Computed values

## HgCuAgGeS4 [I-4, No. 82], Mg-for-Cu substitution (Mg_Cu)
HSE results
transition level above valence band (+1/0): 1.04 eV
transition level below conduction band (+1/0): 0.00 eV

## BeZnSi2N4 [I-4, No. 82], Al-for-Si substitution (Al_Si), 2d site at (0, 0.5, 0.75)
HSE results
remark: further charges may be stable
transition level above valence band (0/-1): 0.65 eV
transition level below conduction band (0/-1): 4.13 eV

## (001) WY2O6 surface [P212121, No. 19], terminated by 2 O over O
r²SCAN results
filled surface states above valence top: 0.76 eV
tensile surface stress averaged over directions: 1.5 N/m

## (101) BeSiP2 surface [I-42d, No. 122], terminated by a half-occupied layer of P over Be
r²SCAN results
empty surface states below conduction bottom: 0.38 eV
tensile surface stress averaged over directions: 3.3 N/m

## (110) thiospinel V2CuS4 surface, terminated by CuVS2 over S
r²SCAN results
work function: 5.5 eV

## θ-Al2O3, O vacancy hopping, charge state +2
RPA+ on HSE06's orbitals results
remark: not checked against measurements
migration barrier (one hop, over the shortest distance, 2.54 Å): 1.93 eV

## (010) IrSrO4 surface [C2/c, No. 15], terminated by SrO2 over Ir, from the bulk band edges
HSE results
electron affinity: 3.2 eV

## Mg3Ba2F10 [C2/m, No. 12], F interstitial (F_i)
HSE results
transition level above valence band (+1/0): 1.06 eV
transition level below conduction band (+1/0): 8.43 eV
transition level above valence band (0/-1): 1.77 eV
transition level below conduction band (0/-1): 7.72 eV